Computed values

HgNaSbSe₃ [P2₁3] was studied in r2SCAN+rVV10, where its indirect-exciton binding energy Eb with phonon screening included equals 0.1069 eV, its Eb (lowest exciton, electronic + ionic screening) equals 0.1069 eV, its radius of the lowest-energy exciton including ionic screening equals 8.5 Å, its energy below which phonons contribute 90% of the ionic screening equals 28 meV, its relative lowering of the ground-state exciton binding energy by lattice polarization equals 32 % and its ratio Eb/ħω_ph for the direct exciton and the highest-frequency polar phonons equals 3.99.
Sr₂AtIF₂ [P4mm] was studied in r2SCAN+rVV10, where its indirect-exciton binding energy Eb with phonon screening included equals 0.1256 eV, its Eb (lowest exciton, electronic + ionic screening) equals 0.1256 eV, its radius of the lowest-energy exciton including ionic screening equals 9.4 Å, its relative lowering of the ground-state exciton binding energy by lattice polarization equals 47 % and its energy below which phonons contribute 90% of the ionic screening equals 43 meV.